Within r2SCAN+rVV10, the band of the C-C stretch of CH bonded to two C and Ru (the lower in wavenumber of 2 such; one mode per cell) at the reacting site after the step RuCp2 → Ru(C5H5)* + C5H5* on bare Al(111) (1.1 nm² cell) (remark: such values missed their lab check in r2SCAN+rVV10; the product may have lower forms) is found to have a harmonic wavenumber of 1121 cm-1 and a harmonic wavenumber with D in place of H of 1064 cm-1.